Computed values

We ran r2SCAN ΔSCF on r2SCAN+rVV10 geometries on a surface Zn atom (bonded to 4 O; 1.3 Å below the adsorbate-free surface's top heavy atom; one of 2 alike) beside intact adsorbed Cl2 on hydroxylated (0001) slab of wurtzite ZnO (bridging OH: 5.6 nm⁻²) (adsorbate coverage of 0.92 per nm²) (remark: its lab check passed, but had no case like this; the slab has an unscreened polarization field; partly dissociated, with a bond stretched by over 18%; at best metastable, as a reacted form is lower; a bond of the surface opens) and found that its final-state (screening) part of the Zn 2p3/2 shift (relative to the substrate's own line) is 0.24 eV.